{"formula": "Fe3NiN", "sg": "Pm-3m", "xc": "r2SCAN with spin–orbit coupling", "μ_orb of Fe (spins ∥ a) [μ_B]": 0.053, "μ_orb of Ni (spins ∥ a) [μ_B]": 0.074, "μ_orb of N (spins ∥ a) [μ_B]": 0.002}